DFT results

SrVHTeO6 [P21/c], temperature: 300 K
functional: DFT-r2SCAN
frequency below which heat is carried in 100 nm grains (50%): 50 cm-1
frequency below which heat is carried in 100 nm grains (90%): 258 cm-1

Cu6TaNbS8 [P-4m2]
functional: DFT-r2SCAN
strongest Raman line: 410 cm-1
strongest Raman line percent of area: 24
strongest Raman line efficiency: 810 ×10⁻⁹ per cm per sr
total Raman efficiency: 3300 ×10⁻⁹ per cm per sr
mean electronic permittivity: 5.97

half-Heusler DyNiBi
functional: DFT-r2SCAN
strongest infrared line: 166 cm-1
strongest infrared line's intensity: 292 km/mol
total infrared intensity: 304 km/mol
highest polar longitudinal frequency: 177 cm-1

LaGaO3 [I4/mcm], CB electrons
functional: r2SCAN+SOC
highest power factor over relaxation time (300 K): 3.3 ×10¹⁰ W/(m K² s)
highest power factor over relaxation time (600 K): 11 ×10¹⁰ W/(m K² s)
highest power factor over relaxation time (900 K): 21 ×10¹⁰ W/(m K² s)